Simulation summary

Crystal & Symmetry & Case & Functional & Remark & Result \\
\hline
triclinic PtTeCl$_2$ & P-1, No. 2 & nanosheet, 2 layers & r2SCAN+rVV10 & doubtful & hole effective mass (harmonic mean over directions) 2.129 mₑ \\
cubic KHgTlTe & F-43m, No. 216 & - & LAK & - & hole effective mass (harmonic mean over directions) 1.218 mₑ \\
monoclinic Be$_3$Se$_2$S & C2/m, No. 12 & - & rev-vdW-DF2 & - & hole effective mass (harmonic mean over directions) 0.596 mₑ; shear modulus (VRH average) 21.02 GPa; Young's modulus (Voigt–Reuss–Hill average) 53.12 GPa; ω$_{max}$(Γ) of the simulation cell 582.0 cm⁻¹; mixing enthalpy with respect to P-3m1 BeSe and P-3m1 BeS 2.891 meV/atom; Poisson's ratio (Hill) 0.264 \\
orthorhombic BaMgLaBiO$_5$ & Imm2, No. 44 & - & DFT-PBEsol & - & hole effective mass (harmonic mean over directions) 1.655 mₑ; ω$_{max}$(Γ) of the simulation cell 739.8 cm⁻¹ \\
Cu2CdGeS4 & I-42m & - & SG4 & - & hole effective mass (harmonic mean over directions) 0.244 mₑ \\
monoclinic Al$_2$Se$_5$ & C2/m, No. 12 & nanosheet, 4 layers & TASK & - & hole effective mass (harmonic mean over directions) 0.758 mₑ \\
tetragonal CuHg$_2$AlS$_4$ & I-4, No. 82 & - & DFT-PBEsol & doubtful: the gap is so narrow that the bands may be inverted & hole effective mass (harmonic mean over directions) 0.150 mₑ \\
hexagonal GaB$_5$N$_6$ & P-62m, No. 189 & - & LAK & doubtful & hole effective mass (harmonic mean over directions) 0.991 mₑ \\
CaMg2CdTe2Se2 & I4/mmm & - & rMS-RPBEl & - & hole effective mass (harmonic mean over directions) 0.681 mₑ \\
monoclinic BiAs$_2$SbSe$_2$Te$_4$ & Pm, No. 6 & - & rev-vdW-DF2 & doubtful: the gap is so narrow that the bands may be inverted & hole effective mass (harmonic mean over directions) 0.227 mₑ \\
tetragonal RbMgBi & P4/nmm, No. 129 & - & OFR2 & - & hole effective mass (harmonic mean over directions) 0.440 mₑ \\
WSSe & Pm & - & TASK & - & hole effective mass (harmonic mean over directions) 0.714 mₑ \\
monoclinic Ga$_6$P$_5$Sb & Cm, No. 8 & - & DFT-r2SCAN & - & hole effective mass (harmonic mean over directions) 0.208 mₑ \\
orthorhombic Li$_3$AgBi$_4$Zr$_2$O$_8$Se$_4$ & C222, No. 21 & - & DFT-r2SCAN & - & hole effective mass (harmonic mean over directions) 0.627 mₑ \\
rhombohedral ordered Cd$_{0.6}$Hg$_{0.2}$Zn$_{0.2}$S & R3m, No. 160 & - & SOGGA & - & hole effective mass (harmonic mean over directions) 0.234 mₑ \\
SnGeSi4 & I-4m2 & - & DFT-r2SCAN & - & hole effective mass (harmonic mean over directions) 0.164 mₑ \\